formula  symmetry  experimental value  theory  result
bismuth indate  Pnma  -  r2SCAN  mean linear thermal expansion (100 K) 3.8 ppm/K; mean linear thermal expansion (200 K) 6.5 ppm/K; mean linear thermal expansion (300 K) 7.7 ppm/K; mean linear thermal expansion (400 K) 8.3 ppm/K; mean linear thermal expansion (500 K) 8.6 ppm/K; mean linear thermal expansion (700 K) 8.9 ppm/K
Y2MgCu2 intermetallic  P4/mbm  -  r2SCAN  mean linear thermal expansion (100 K) 10.0 ppm/K; mean linear thermal expansion (200 K) 12.9 ppm/K; mean linear thermal expansion (300 K) 13.7 ppm/K; mean linear thermal expansion (400 K) 14.0 ppm/K; mean linear thermal expansion (500 K) 14.2 ppm/K; mean linear thermal expansion (700 K) 14.5 ppm/K
Sc3MgN  Pm-3m  -  r2SCAN  mean linear thermal expansion (1000 K) 9.6 ppm/K; mean linear thermal expansion (1300 K) 9.7 ppm/K
C40 tantalum disilicide  -  linear thermal expansion coefficient 8.8 10⁻⁶/K (298 K)  r2SCAN  mean linear thermal expansion (100 K) 3.3 ppm/K; mean linear thermal expansion (200 K) 6.1 ppm/K; mean linear thermal expansion (300 K) 7.2 ppm/K; mean linear thermal expansion (400 K) 7.6 ppm/K; mean linear thermal expansion (500 K) 7.8 ppm/K; mean linear thermal expansion (700 K) 8.0 ppm/K
TaRu7 intermetallic  P-6m2  -  r2SCAN  mean linear thermal expansion (100 K) 4.1 ppm/K; mean linear thermal expansion (200 K) 6.1 ppm/K; mean linear thermal expansion (300 K) 6.6 ppm/K; mean linear thermal expansion (400 K) 6.8 ppm/K; mean linear thermal expansion (500 K) 7.0 ppm/K; mean linear thermal expansion (700 K) 7.1 ppm/K
Hf2Ge (hafnium germanide)  I4/mcm  -  r2SCAN  mean linear thermal expansion (1000 K) 8.0 ppm/K; mean linear thermal expansion (1300 K) 8.1 ppm/K
bromellite (beryllium oxide)  -  -  r2SCAN  mean linear thermal expansion (1000 K) 9.5 ppm/K; mean linear thermal expansion (1300 K) 9.8 ppm/K
ordered Hg0.5Cd0.5Te  P-4m2  -  r2SCAN+rVV10  mean linear thermal expansion (1000 K) 4.2 ppm/K; mean linear thermal expansion (1300 K) 4.2 ppm/K
MgCdTe2  R3m  -  r2SCAN+rVV10  mean linear thermal expansion (1000 K) 5.4 ppm/K; mean linear thermal expansion (1300 K) 5.5 ppm/K
Th2S3-type titanium(III) oxide  Pnma  Ti2O3 (R-3c): linear thermal expansion coefficient 26 10⁻⁶/K (along c, 283 to 333 K)  r2SCAN+U  mean linear thermal expansion (100 K) 2.7 ppm/K; mean linear thermal expansion (200 K) 7.3 ppm/K; mean linear thermal expansion (300 K) 9.6 ppm/K; mean linear thermal expansion (400 K) 10.7 ppm/K; mean linear thermal expansion (500 K) 11.3 ppm/K; mean linear thermal expansion (700 K) 11.9 ppm/K
SrCo6O11 (strontium cobalt oxide)  P63/mmc  -  r2SCAN+U  mean linear thermal expansion (1000 K) 10.3 ppm/K
cadmium selenide  R3m  -  r2SCAN+rVV10  mean linear thermal expansion (1300 K) 3.2 ppm/K